First-principles data

mBEEF predicts that an As-on-Sb substitution (site 4 of 4) in InGa5Sb6 in No. 146 (1 out of 24) (remark: doubtful: it includes the strain energy of another functional's geometry) has a substitution energy of -0.11 eV. In experiments on bulk Sb2Se1.5Te1.5 (alloy), the optical gap is 0.09 eV (optical properties). HISS gives the (010) surface of Sb4Se3Te3 in Immm (12.1 Å film) a theoretical bandgap energy of 0.00 eV. revPBE0 predicts that a neutral H interstitial in Na2CaSnBr6 in No. 146 (supercell size: 30 atoms) has a theoretical maximum gap around the Fermi energy of 2.636 eV, a theoretical E_LUMO − E_HOMO of 2.102 eV, a total spin magnetic moment of the cell of 1 μ_B and a largest local spin magnetic moment μ_spin of 0.312 μ_B. SCAN+rVV10 gives Ni substituting for Hg in zinc-blende HgSe in F-43m (1 in 16) a theoretical E_LUMO − E_HOMO of 0.000 eV. HISS gives a sheet of CdI2 an EA of 3.54 eV. When bulk V (Im-3m) is measured, the band gap is 0 eV (a metal, no gap). r2SCAN-L predicts that the (111) bcc V surface (7.7 Å slab) has a theoretical bandgap energy of 0.00 eV. DFT (LDA) predicts that a (100) film of TiVAl2 (about 8 Å thick ({110} on the underlying tetragonal axes)) has a near-Fermi-level density of states (DOS, window half-width ≈ 0.2 eV) of 0.771 states/eV per atom. vdW-DF-cx predicts that the (110) Sr2PtH6 surface in No. 64 (5.1 Å slab) has an ionization potential of 4.31 eV. PET-OMAD-S (machine-learned potential) predicts that Cd2Zn3S2Se3 in R3m (remark: without LO-TO splitting) has a highest-frequency Γ mode without LO–TO splitting of 321 cm^-1. DFT-PBEsol predicts that the (010) Na5InO4 surface in No. 59 (7.6 Å slab) has a theoretical lowest direct band-gap energy E_dir of 1.426 eV. DFT-r2SCAN gives a neutral Mo-site vacancy (next to 8 W) in W2Mo5 in No. 139 (supercell size: 35 atoms) an average nearest-neighbor outward relaxation at the defect site of -0.025 Å and a maximum host-atom displacement Δr_max of 0.026 Å. r2SCAN+D3(BJ)-ATM+SOC gives the (100) surface of BaGaSbF in P4/nmm (7.2 Å film) a surface energy γ of 0.52 J/m². SG4 gives ZrV2N in No. 129 an atomic volume of 12.8 A^3/atom. MACE-MPA-0 (machine-learned potential) predicts that the (001) NaO4I surface in No. 15 (11.7 Å slab) has a surface energy γ of 0.14 J/m². DFT-HSE06 gives the (010) PtPd2Cu surface in No. 63 (7.7 Å slab) a work function φ of 5.18 eV. BEEF-vdW predicts that Ga2SiS in No. 122 (remark: doubtful) has a hole effective mass (harmonic mean over directions) of 0.363 mₑ.